Q: What does r²SCAN+rVV10 give for C24H30S2Se4 in P-1?
A: The electrons per atom (filled shells, C 2p) is 3.1, the band centre from the valence band top (filled shells, C 2p) is -6.31 eV, the electrons per atom (filled shells, H 1s) is 0.7, the band centre from the valence band top (filled shells, H 1s) is -6.05 eV, the electrons per atom (filled shells, Se 4p) is 3.9 and the band centre from the valence band top (filled shells, Se 4p) is -4.14 eV.

Task: estimate the DFT-r2SCAN result for Co4 Mn1 Ti3 in R-3m.
Answer: electrons per atom (filled shells, Ti 3d) 3.0, band centre from the Fermi level (filled shells, Ti 3d) -2.40 eV, electrons per atom (filled shells, Mn 3d) 5.6, band centre from the Fermi level (filled shells, Mn 3d) -2.73 eV, electrons per atom (filled shells, Co 3d) 7.8 and band centre from the Fermi level (filled shells, Co 3d) -2.48 eV